Calculated properties

Formula & Symmetry & System & Method & Remark & Result \\
\hline
LiTaO3 & R3c & (10-11) surface, LiNbO3-type structure, 16.9 Å slab, relaxed in the 1×1 cell, a corrugated cut whose sides interlock by 0.60 Å, with O outermost on both sides, on one of the slab's two faces, for the Li atom 0.24 Å below the outermost atom & r2SCAN & may depend on the slab's thickness; the slab may have begun to change phase, so it may depend on the thickness & outward displacement from the bulk site 2.06 Å; lateral displacement from the bulk site 2.70 Å; Bader charge 0.92 e; shortest Li-O distance 1.877 Å \\
nickel silicide (NiSi2) & - & open ledge with line direction [11-2] on the (111)-oriented surface, fluorite structure, unreconstructed, terrace ending in a whole Si-Ni-Si layer, one layer high, from the vicinal (375) surface with terraces 9.5 Å wide, third lowest-energy edge termination in PBEsol at midway chemical potentials, whose least coordinated atom is Ni with 4 neighbours, with 1 fewer Si atom per period than the crystal and its terraces would have, for the Ni atom with 4 neighbours within 2.80 Å & PBEsol & - & outward displacement from the bulk site (normal to the vicinal surface) -0.19 Å; mean change in its bond lengths from the bulk -4.8 %; centre of its occupied d states (relative to the Fermi level) -2.29 eV \\
niobium arsenide (NbAs) & I41md & (0 0 1)-oriented surface, NbAs-type structure, 17.6 Å slab, relaxed in the 1×1 cell, cut between atomic planes 1.97 Å apart, with Nb outermost on one side and As on the other, on the side cut with As outermost, for the Nb atom 0.99 Å below the outermost atom & r2SCAN & r2SCAN probably overstates the clean faces' magnetism; the clean faces are a reconstruction, which may need heat to form & outward displacement from the bulk site 0.02 Å; lateral displacement from the bulk site 0.00 Å; Bader charge 1.23 e; shortest Nb-As distance 2.624 Å \\
Ir & Fm-3m & A-step kink (close-packed edge, square microfacet) on (111) terraces, unreconstructed, from the vicinal (659) surface with kinks 9.5 Å apart and terraces 8.9 Å wide, for the Ir atom with 6 neighbours within 3.25 Å & PBEsol & - & outward displacement from the bulk site (normal to the vicinal surface) -0.17 Å; mean change in its bond lengths from the bulk -3.4 %; centre of its occupied d states (relative to the Fermi level) -2.76 eV \\
Ga2O3 & R-3c & (0001) surface, corundum-type structure, 17.9 Å slab, relaxed in the 1×1 cell, cut between atomic planes 0.60 Å apart, with Ga outermost on both sides, for the O atom 0.10 Å below the outermost atom & r2SCAN & - & outward displacement from the bulk site 0.02 Å; lateral displacement from the bulk site 0.08 Å; Bader charge -1.26 e; shortest O-Ga distance 1.776 Å \\
Rh & Fm-3m & [1-12] step on the (110) surface, unreconstructed, one layer high, from the vicinal (11 9 -1) surface with terraces 10.9 Å wide, for the Rh atom with 10 neighbours within 3.20 Å & PBEsol & - & outward displacement from the bulk site (normal to the vicinal surface) 0.00 Å; mean change in its bond lengths from the bulk -0.6 %; centre of its occupied d states (relative to the Fermi level) -2.77 eV \\
W & Im-3m & step along [-111] on the (211) surface, unreconstructed, one layer high, from the vicinal (312) surface with terraces 6.7 Å wide, for the W atom with 12 neighbours within 3.28 Å & PBEsol & - & outward displacement from the bulk site (normal to the vicinal surface) 0.05 Å; mean change in its bond lengths from the bulk -0.5 %; centre of its occupied d states (relative to the Fermi level) -2.64 eV \\
nickel silicide (Ni3Si) & Pm-3m & (1 0 0)-oriented surface, L12 structure, 17.3 Å slab, relaxed in the 1×1 cell, cut between atomic planes 1.73 Å apart, with Ni and Si outermost on one side and Ni on the other, on the side cut with Ni and Si outermost, for the Ni atom 1.78 Å below the outermost atom & r2SCAN & r2SCAN probably overstates the clean faces' magnetism & outward displacement from the bulk site 0.03 Å; lateral displacement from the bulk site 0.00 Å; Bader charge -0.20 e; shortest Ni-Si distance 2.346 Å; atomic magnetic moment 0.00 μB \\